Computed values

## tantalum diboride (space group P6/mmm, No. 191)
r²SCAN results
formation energy: -0.7 eV per atom
expt.: formation enthalpy = -50 kcal/mol (298 K)

## γ-Ir$_2$Zn$_{11}$
optB88-vdW//rev-vdW-DF2 results
remark: not checked against measurements
formation energy: -0.2 eV per atom

## V7Al45 (space group C2/m)
RPBE//rev-vdW-DF2 results
formation energy: -0.2 eV per atom

## B-Nb2O5 (space group C2/c)
rev-vdW-DF2 results
remark: not checked against measurements; has imaginary modes
formation energy: -2.8 eV per atom
expt.: Nb2O5 (phase not stated): formation enthalpy = -1940 kJ/mol, or -2.872 eV/atom

## Ir3Si5 (space group P21/c)
optB88-vdW//rev-vdW-DF2 results
formation energy: -0.5 eV per atom

## TiZn16 (space group Cmcm)
optB88-vdW//rev-vdW-DF2 results
remark: not checked against measurements
formation energy: -0.1 eV per atom

## Nb$_2$P (space group Pmma, No. 51)
RPBE//rev-vdW-DF2 results
remark: not checked against measurements
formation energy (from solid Nb and black phosphorus): -0.8 eV per atom

## tungsten disilicide (space group I4/mmm, No. 139)
optB86b-vdW on r2SCAN geometries results
formation energy: -0.3 eV per atom
expt.: formation enthalpy = -91.8 kJ/mol